Simulation summary

gas-phase dissociative ionization e⁻ + Ta(NtBu)Br3 → Ta(NtBu)Br2 + Br⁺ + 2 e⁻
functional: PBE0-D3(BJ)//ωB97X-D3(BJ)
remark: not checked against measurements
thermochemical threshold Eth(0 K): 16.01 eV

amorphous InGaZnO4, O atom (bonded to 2 In, 1 Ga and 1 Zn; 2.79 Å from the defect) at an O vacancy holding one H (charge +1; as H on metal; the missing O was bonded to 2 Ga and 1 Zn; nearest metals Ga at 1.8 Å, Zn at 2.0 Å, Ga at 2.8 Å, Zn at 3.2 Å and In at 3.3 Å)
functional: HSE06 on r2SCAN geometries
remark: such values missed their lab check; a learned potential made the glass
oxygen-17 quadrupolar coupling C_Q: 2.47 MHz

clean (110)-oriented InP surface, O atom (bonded to H and C; donating an H bond to O) of intact adsorbed acetylacetone (enol), θ = 0.68 nm⁻²
functional: r2SCAN ΔSCF on r2SCAN+rVV10 geometries
remark: not checked against measurements; less sure, as electrons probably drifted into a level that the hole pulls down
core-level O 1s binding-energy shift (relative to O bonded to H and C in gaseous Hacac): -0.16 eV
final-state (screening) part of the O 1s shift (relative to O bonded to H and C in gaseous Hacac): -1.80 eV

clean Al0.5Ga0.5As(110), reaction PH3(g) → PH2* + H* (dissociative adsorption; PH2 goes to the Ga atom and H to the As atom) at two bonded surface atoms (bare Ga and bare As), 1.36 nm² cell
functional: transition-state theory on HSE06-D3(BJ)//r2SCAN+rVV10
remark: r2SCAN+rVV10 missed its lab check on barriers; one random arrangement of the alloy
decadic logarithm of the rate per available site in 1/s, from the gas phase over the barrier, at 1 Torr and 400 °C: -1.2
decadic logarithm of the rate per available site in 1/s, from the gas phase over the barrier, at 1 Torr and 550 °C: -0.5
decadic logarithm of the rate per available site in 1/s, from the gas phase over the barrier, at 1 Torr and 700 °C: 0.0
log10 k (s⁻¹) for barrier crossing from the adsorbed state, 400 °C: 2.2
log10 k (s⁻¹) for barrier crossing from the adsorbed state, 550 °C: 4.1
log10 k (s⁻¹) for barrier crossing from the adsorbed state, 700 °C: 5.4

antiparallel bilayer of GaSe-type AlS on H-MoTe2 in AbA BaaB stacking, atomic planes listed from the bottom, A/B/C for anions, layers strained to share one in-plane unit cell
functional: optB86b-vdW
remark: not checked against measurements
calculated energy gap: 0.76 eV

adsorbate-free Al (111) facet, N atom (in C6H18HfN3; bonded to 2 C and Hf; one of 2 alike) of the adsorbed product of the step Hf(NMe2)4 → Hf(NMe2)3* + NMe2*, θ = 0.91 nm⁻²
functional: r2SCAN on r2SCAN+rVV10 geometries
remark: the product may have lower forms
Bader effective charge of nitrogen in the ground state: -1.29 e
CLS_max − CLS_min for N 1s over like atoms (initial state): 0.10 eV

AlN(0001) with three NH2 and one NH3 per four surface Al atoms, reaction N-H* + hexyne → N-(hexyne·H)* (hexyne = 3-hexyne), 1.00 nm² of surface per supercell
functional: r2SCAN+rVV10
remark: the polar slab has an unscreened field
dTS(H–C) of the bond formed in the reaction: 1.68 angstrom
dTS(C–N) of the bond formed in the reaction: 1.99 angstrom
N–H separation at the saddle point for the bond that breaks: 1.10 angstrom
lower bound on the imaginary frequency of the transition state: 281 cm^-1
zero-point energy correction to the transition-state energy relative to the separated reactants: -0.01 eV

gaseous Ta(NtBu)(NH2), name: amido(tert-butylimido)tantalum
functional: ωB97X-D3(BJ)
zero-point energy correction: 4.127 eV

α-cristobalite SiO2(101) with 4.9 single silanols per nm², band of the torsion of OH bonded to Si (2 modes per cell) at the reacting site after the step O-SiH2I* + H2O → O-SiH2(OH)* + HI (earlier: SiH2I2 binds at O-H and loses I as HI), 1.6 nm² cell
functional: r2SCAN+rVV10
remark: such values missed their lab check in r2SCAN+rVV10; the product may have lower forms; less sure, as it couples to atoms that were held
harmonic wavenumber of the lowest mode in the band: 601 cm^-1
harmonic wavenumber of the highest mode in the band: 632 cm^-1
harmonic vibrational frequency for an electric field normal to the surface: 601 cm^-1
ν̃_harm for in-plane polarised light: 619 cm^-1

GaAs (F-43m), coherent twin boundary on (111), a rotation twin, repeated every 36 Å
functional: HSE06 on r2SCAN geometries
remark: not checked against measurements; a shift away from the gap comes only from the repetition
calculated decrease in band gap: 0.001 eV
valence band edge shift with respect to the perfect crystal: 0.009 eV
E_CBM − E_CBM(perfect crystal): 0.008 eV

polar orthorhombic Pca21 phase of HfO2 in which yttrium replaces 6.25% of the cations, filling consecutive cation planes normal to c one at a time, and 1.56% of the oxygen atoms are removed for charge balance, Hf30Y2O63 supercell, cell shape and volume relaxed to zero stress
functional: HSE06
remark: not checked against measurements
calculated energy gap (counting any defect levels): 4.92 eV

amorphous In-Ga-Zn oxide (In:Ga:Zn = 3:1:1), In atom (bonded to 6 O at 2.13 to 2.39 Å), defect-free, quenched sample 1
functional: LAK on r2SCAN geometries
remark: such values missed their lab check, which had only other elements; a learned potential made the glass
¹¹⁵In quadrupolar coupling constant C_Q: 157 MHz

indium zinc oxide (amorphous, 1 In per 1 Zn), O atom (of a hydroxyl; neighbours In at 2.19 Å (which has 5 O), In at 2.48 Å (6 O), In at 2.56 Å (6 O); H at 0.969 Å; 0.97 Å from the defect) at interstitial H (charge +1; as a hydroxyl; nearest metals Zn at 2.3 Å, Zn at 2.5 Å, In at 2.6 Å, Zn at 2.9 Å and In at 2.9 Å), 1 eV broadening applied, energy calibrant: measured ZnO peak
functional: r2SCAN with a full core hole
remark: not checked against measurements; a learned potential made the glass
oxygen K-edge photoabsorption cross section at peak 1 of 3: 1.38 Mb
O K-edge XAS peak cross-section (peak 2 of 3): 0.83 Mb
O K-edge absorption cross section at the 3rd of 3 peaks: 0.46 Mb

ZrN (Fm-3m), free-standing [100] nanowire (d = 0.78 nm), 18-atom Zr9N9 repeat unit
functional: r2SCAN
remark: not checked against measurements
energy per atom relative to the bulk crystal at 0 K: 0.772 eV/atom
excess energy per unit nominal surface area at 0 K: 1.99 J/m^2

amorphous indium gallium zinc oxide with an atomic ratio of In:Ga:Zn = 1:3:2, O atom (neighbours Ga at 1.83 Å (which has 4 O), Ga at 1.87 Å (4 O), Zn at 2.02 Å (4 O); 1.45 Å from the defect) at an O vacancy (charge +1; the missing O was bonded to 2 Ga and 1 Zn; nearest metals Ga at 1.6 Å, Zn at 1.9 Å, Ga at 2.5 Å, Ga at 3.0 Å and In at 3.5 Å)
functional: HSE06 on r2SCAN geometries
remark: not checked against measurements; a learned potential made the glass; it may ionize in a larger cell; this form is never the stable one in HSE06
contact hyperfine parameter for O-17: -116 MHz
principal ¹⁷O HFCC (smallest in magnitude): -108 MHz
principal ¹⁷O HFCC (middle in magnitude): -108 MHz
largest-magnitude principal value of the ¹⁷O hyperfine tensor: -132 MHz

ferroelectric orthorhombic HfO2, Si_Hf-Zr_Hf associate, charge -2, C1 symmetry, atom: the defect's Si, with 3 O as neighbours
functional: r2SCAN
Einstein wavenumber ν̃_E in the stiffest direction with the remaining atoms held fixed: 428 cm^-1
middle principal Einstein frequency of the atom with the rest of the lattice held fixed: 387 cm^-1
Einstein-oscillator wavenumber ν̃_E for one atom vibrating along its axis of smallest force constant in an otherwise rigid lattice: 349 cm^-1

gaseous TiMeCl2⁺, singlet, cation of: dichloro(methyl)titanium
functional: ωB97X-D3(BJ)
charge on the Ti atom from Hirshfeld population analysis (HPA): 0.84 e
Hirshfeld fragment charge of the CH3 ligand: 0.11 e
Hirshfeld charge on each Cl atom: 0.03 e

gas-phase reaction BCl2(NHEt) → BCl2(NH2) + C2H4
functional: PBE0-D3(BJ)
remark: not checked against measurements
ΔH‡ (298 K), one step: 338.5 kJ/mol
ΔS^‡ for one step at 298 K, 1 bar: 5 J/(mol K)

C (Fd-3m), primary C recoil, PKA coordinated by 4 C, 184-atom supercell, 0 K, recoil direction [-0.04 -0.73 1], 35° from the direction to a bonded neighbor, impact parameter 0.4 Å with the C atom 2.5 Å ahead, single trajectory, PKA energy 27.1 eV
functional: r2SCAN molecular dynamics
displacement of the primary knock-on atom from its lattice site at 24.36 fs: 1.67 angstrom
displacement of the primary knock-on atom from its lattice site at 36.13 fs: 1.60 angstrom
displacement of the primary knock-on atom from its lattice site at 55.35 fs: 1.33 angstrom
displacement of the primary knock-on atom from its lattice site at 81.18 fs: 0.51 angstrom
displacement of the primary knock-on atom from its lattice site at 122.09 fs: 0.89 angstrom
displacement of the primary knock-on atom from its lattice site at 180.07 fs: 0.78 angstrom

N–O bond scission of NO* to N* + O* over the Si termination of Mo3Si(110)
functional: harmonic transition-state theory on rev-vdW-DF2
remark: this method missed its lab check on barriers; the saddle has no imaginary mode on a rigid slab
log10 k_fwd (s⁻¹) at 200 °C: 9.4
log10 k_fwd (s⁻¹) at 300 °C: 9.8
log10 k_fwd (s⁻¹) at 400 °C: 10.1
log10 of the reverse reaction rate per site in s⁻¹ at unit coverages and 300 °C: -7.5

reaction CH* → C* + H* on Ni-terminated δ-Ni2Si(100) (axes b < a < c)
functional: harmonic transition-state theory on r2SCAN+rVV10//rev-vdW-DF2
remark: the same calculation in rev-vdW-DF2 missed its lab check on barriers
log10 k_fwd (s⁻¹) at 200 °C: 3.1
log10 k_fwd (s⁻¹) at 300 °C: 5.0
log10 k_fwd (s⁻¹) at 400 °C: 6.3
log10 of the reverse reaction rate per site in s⁻¹ at unit coverages and 300 °C: 8.8

amorphous indium gallium zinc oxide with an atomic ratio of In:Ga:Zn = 5:1:3, O atom (bonded to 2 In and 2 Zn; 3.48 Å from the defect) at interstitial H (charge -1; as a hydroxyl; nearest metals In at 2.4 Å, In at 2.6 Å, In at 2.6 Å, Ga at 2.7 Å and In at 3.0 Å)
functional: HSE06 on r2SCAN geometries
remark: such values missed their lab check; a learned potential made the glass; the structure isn't a minimum in HSE06; it may ionize in a larger cell; metals trap two of the electrons, and in HSE06 such forms are almost never as stable as charge +1
oxygen-17 quadrupolar coupling C_Q: 3.57 MHz

hydroxylated m-ZrO2(-111) [4.5 bridging OH nm⁻²], etch step *Zr + *OH + HCl(g) + H2O(g) → *Zr-Cl + H2O(g) + H2O(g) (HCl turning OH into H2O, with H2O as the proton's relay), periodic surface cell, 1.33 nm² in area
functional: rev-vdW-DF2//r2SCAN+rVV10
remark: not checked against measurements; a better way to the gas may need less
energy change on desorption of both gaseous products: 2.12 eV

amorphous Ta2O5 with 4.7 OH per nm², reaction O-H* + Ru(tmm)(CO)3 → O-Ru(CO)3(tmm·H)* (Ru(tmm)(CO)3 = tricarbonyl(trimethylenemethane)ruthenium), 1.27 nm² cell
functional: r2SCAN+rVV10
remark: one patch of a glass that a learned potential made; the slab has a lower form
final-state (FS) bond length of the new H–C bond: 1.09 angstrom
final-state (FS) bond length of the new Ru–O bond: 2.18 angstrom

I (Immm), crystal structure from r²SCAN, cell edges a, b, c in order of increasing length
functional: r2SCAN + Boltzmann transport with a constant mean free path
remark: not checked against measurements; without dispersion, so weakly bound layers or chains may lie too far apart; the lattice has imaginary phonons at 295 K in one or more functionals
three-axis-averaged transverse orbital Δρ/ρ(0) at Bℓ = 100 T nm (ℓ the mean free path): 0.12 %
three-axis-averaged transverse orbital Δρ/ρ(0) at Bℓ = 1000 T nm (ℓ the mean free path): 8.9 %
orbital Δρ/ρ (B ∥ I, three-axis average, Bℓ = 100 T nm): 0.11 %
orbital Δρ/ρ (B ∥ I, three-axis average, Bℓ = 1000 T nm): 6.5 %

clean germanium (001) 2×1 surface under an equibiaxial in-plane strain of −1.5%, reaction SiH2Cl2(g) → SiH2Cl* + Cl* (dissociative adsorption; the two halves go to facing atoms of two dimer rows) at whichever two nearby dimer atoms give the lowest path (bare Ge and bare Ge), slab model with a 2.48 nm² lateral cell
functional: rev-vdW-DF2//r2SCAN+rVV10
remark: not checked against measurements
ΔE_ads before reaction (negative if bound): -0.38 eV
energy of reaction, from isolated reactants to product: -0.93 eV
reaction energy for the lowest-energy site found, from separated reactants to product: -0.98 eV

the gas-phase reaction TaF4(NMe2) → TaHF4 + MeN=CH2
functional: CCSD(T)//PBE0-D3(BJ)
remark: not checked against measurements; the saddle lies below the separated products
ΔH‡ (298 K), one step: 188.2 kJ/mol

loss of one Si atom from adsorbed SiCH3 to the Mo(110) surface, leaving CH3* and Si*, at a carbon precoverage of 12.5 atoms per nm², slab area 1.12 × 10⁻¹⁴ cm² per cell
functional: r2SCAN+rVV10//rev-vdW-DF2
remark: the same calculation in rev-vdW-DF2 missed its lab check on clean surfaces' barriers; the surface itself rearranges; the layer rearranges into a lower form than its reference; an adsorbed state may be short-lived; the layer has a lower arrangement that the search missed; the barrier may be too high, as the path starts above the reactants' lowest state; counts from the reactant's rearranged layer; the top may be too high, as its layer is in a higher form than the reactant's; may include a further rebuilding of the surface; the barrier may be too low, as DFT didn't follow the whole path
ETS − E(separately adsorbed products): 2.38 eV

Lu-doped monoclinic Hf0.5Zr0.5O2 (P21/c) with Lu on 12.5% of cation sites and charge-compensating vacancies on 3.12% of O sites, zero stress, one Hf14Zr14Lu4O62 special quasirandom structure (SQS)
functional: r2SCAN
mean strain-clamped static permittivity, electronic plus ionic: 17.9
lowest principal low-frequency permittivity at constant strain, electronic plus ionic: 15.3
intermediate principal low-frequency dielectric constant at constant strain, ionic plus electronic: 18.4
maximum principal static dielectric constant, strain-clamped: 19.9

Ga dangling bond (back-bonds to two As and one O) near Al2O3 on In0.5Ga0.5As(001) with a cation-terminated surface, 0.5 Å into the In0.5Ga0.5As from interface 2, the lower cation-terminated (001) face of In0.5Ga0.5As against Al2O3, total charge 0, reaction: Ga-H → bare Ga + H in a nearby bond
functional: RPBE
remark: one path at one site in one model; the bonds that change differ from those named; the products have a lower arrangement; not checked against measurements
reverse barrier: 0.22 eV
EFS − EIS: 0.73 eV

MIM capacitor stack with an amorphous ZrO2 dielectric and TiN(001) electrodes
functional: PBEsol
remark: one small model of the interface
number of electrons gained by the electrode per unit interface area from Bader analysis: -1.17 per nm²

clean Ni(111) surface after uptake of 19.2 H atoms/nm², periodic surface cell, 0.62 nm² in area
functional: r2SCAN+rVV10
remark: from a provisional projection
average H-Ni ICOHP for added H at an fcc hollow site bonded to 3 Ni: -1.53 eV
H–Ni bond order ⟨ICOBI⟩ for added H with 3-fold Ni coordination in an fcc hollow: 0.22